First-principles data

GGA-PBEsol predicts that the (110) surface plane of MgMo4Ir5 [P4/mmm] (7.8 Å thick layer) has a work function of 4.74 eV.
HSE06 predicts that the (001) surface plane of Rh2AsSb [P21/c] (5.8 Å thick layer) has a work function of 4.85 eV.
r²SCAN gives the (11-20) surface of HfTi3C2As2 [P3m1] (4.8 Å film) a work function of 4.03 eV.
HSE06 predicts that the (110) surface plane of Mg4La2PtAg [Amm2] (9.7 Å thick layer) has a work function of 3.44 eV.
BLYP gives the (10-10) surface of Sc4RhCu2Ga [R-3m] (6.6 Å film) a work function of 2.65 eV.
MVS predicts that the (001) surface plane of YNi4P2 [P42/mnm] (3.6 Å thick layer) has a work function of 4.09 eV.
LDA predicts that a (001)-cut slab of CoPt (ca. 7 Å thick, outermost platinum exchanged for rhodium) has a work function of 5.46 eV.
HSE06 predicts that the (100) surface of Ni6SnTe2 [I4mm] (7.5 Å film) has a work function of 4.56 eV.
GGA-PBEsol gives the (110) surface of TiNbVIr [F-43m] (10.9 Å film) a work function of 4.50 eV.
HSE06 predicts that the (010) surface plane of Zr3Zn4In2 [C2/m] (8.8 Å thick layer) has a work function of 4.37 eV.
GGA-PBEsol predicts that the (10-11) surface plane of Ti2PdCu2Zn2 [R-3m] (3.6 Å thick layer) has a work function of 3.68 eV.
GGA-PBEsol predicts that the (100) surface of ScFeSi [I4/mmm] (9.6 Å film) has a work function of 4.30 eV.
r²SCAN+rVV10 gives the (010) surface plane of W4Ni3 [Cm] (6.6 Å thick layer) (remark: doubtful: the cell's symmetry or starting geometry may have kept it from a lower structure) a work function of 4.40 eV.
LDA gives the (100) surface of Ni4ZnAl [C2/m] (3.8 Å film) a work function of 4.54 eV.
LDA predicts that the (101) surface plane of KRh2P2 [I4/mmm] (3.7 Å thick layer) has a work function of 4.49 eV.
GGA-PBEsol gives the (11-20) surface plane of Ba3As [R-3m] (4.6 Å thick layer) a work function of 2.21 eV.